Simulation summary

compound	space group	system	functional	result
Na2CdGeS4	Pc	-	HSE06 with spin-orbit coupling	difference between the direct and fundamental band gaps (HSE06+SOC) 0.05 eV; HSE06 band gap reduction due to spin-orbit coupling 0.00 eV
Ti4CdB6	P-6m2	-	DFT (r2SCAN)	E_f -0.91 eV per atom
monoclinic PrZrCl7	#7	-	r2SCAN+rVV10	E_f -2.40 eV per atom
tetragonal molybdenum monoxide (MoO)	#139	-	DFT (r2SCAN)	maximum on-site magnetic moment 0.53 μ_B; saturation magnetisation μ_0M_s 0.00 T; min(E_non-FM) − EFM -36 meV per magnetic atom
rhombohedral SrZnGa2S5	#167	-	DFT (r2SCAN)	average volume per atom 22.7 Å³ per atom
monoclinic Nb2S5	#11	-	r2SCAN+rVV10	average volume per atom 19.5 Å³ per atom
orthorhombic FeNi2	#65	-	DFT (r2SCAN)	B0 199 GPa
trigonal Hf2ZrTaFe8	#156	-	DFT (r2SCAN)	magnetic anisotropy field μ₀H_K calculated self-consistently with r²SCAN 0.7 T; hardness parameter κ from self-consistent r2SCAN calculations 0.59; theoretical limit of the maximum energy product (self-consistent r2SCAN) 211 kJ/m³; r2SCAN saturation magnetization μ_0M_s 1.03 T
orthorhombic Ti4CO2	#62	-	r2SCAN+rVV10	ρ_calc 5.16 g cm⁻³; formation energy ΔEcp relative to the most competing phases 52 meV/atom; atomization energy per atom 6.70 eV per atom; total DOS at the Fermi energy 0.38 per eV per atom
Bi2PtO6	P42/mnm	-	r2SCAN+rVV10	net magnetization 0.00 Bohr magnetons per atom
Cd2Au2S3	P-6m2	-	DFT (r2SCAN)	calculated band-gap energy 0.00 eV
monoclinic K9Co7O16	#3	transition: Curie	r2SCAN+U fit to orders	TC^MFA (total-energy mapping) 895 K; Curie-Weiss temperature from energy mapping -941 K; spin-wave bandwidth (total-energy mapping method) 147 meV; spin-wave stiffness D from energy mapping 847 meV Å²
orthorhombic Sr3Sc2O6	#63	-	hybrid DFT (HSE06)	E_f -3.19 eV per atom
Cs2AgErBr6	Fm-3m	-	DFT (r2SCAN)	E_f -1.83 eV per atom
Ta4N	P21/c	-	DFT (r2SCAN)	average volume per atom 15.6 Å³ per atom
monoclinic Cs2BiCu3F11	#6	-	r2SCAN+U	E_f -2.33 eV per atom
CuGaO	C2/m	-	DFT (r2SCAN)	E_f -1.14 eV per atom
LaNiSb	F-43m	-	DFT (r2SCAN)	net magnetization 0.00 Bohr magnetons per atom
monoclinic ScSi2O6	#15	-	DFT (r2SCAN)	average volume per atom 12.0 Å³ per atom
cubic MnTi3N4	#221	-	DFT (PBEsol)	ρ_calc 5.79 g cm⁻³; formation energy ΔEcp relative to the most competing phases 22 meV/atom; total DOS at the Fermi energy 0.39 per eV per atom
IrSbTe4	P-3m1	-	r2SCAN+rVV10	ρ_calc 8.24 g cm⁻³; formation energy ΔEcp relative to the most competing phases 145 meV/atom; atomization energy per atom 3.50 eV per atom; total DOS at the Fermi energy 0.48 per eV per atom
Rh3Be2As	P-3m1	-	DFT (r2SCAN)	average volume per atom 12.0 Å³ per atom
monoclinic MoCoPd3P5	#11	-	r2SCAN+rVV10	average volume per atom 14.2 Å³ per atom
HfAl3Si	P4/nmm	-	DFT (r2SCAN)	average volume per atom 16.9 Å³ per atom